Simulation summary

| Formula | Space group | Case | Functional | Result |
|---|---|---|---|---|
| Fe₃CoN₄ (111) | No. 215 | slab: large | r²SCAN | O adsorption energy (r2SCAN) 0.83 eV |
| Co₂Fe₃ | No. 166 | - | r²SCAN | total magnetic moment per atom 2.4 μB/atom |
| Al₂Fe₃Si₃ | No. 2 | temperature: 300, doping: 20 | a constant relaxation time in r²SCAN | Seebeck coefficient at 300 K and an electron concentration of 10²⁰ cm⁻³ in the constant relaxation time approximation -330 μV/K; CRTA Seebeck coefficient α at a p-type carrier density of 10²⁰ cm⁻³ and 300 K 161 μV/K |
| Sn₈PdZn₁₅O₃₂ | No. 12 | - | HSEsol | theoretical band gap with SOC 1.53 eV; ρ 6.64 g/cm^3; energy relative to the most stable decomposition products 37 meV atom⁻¹ |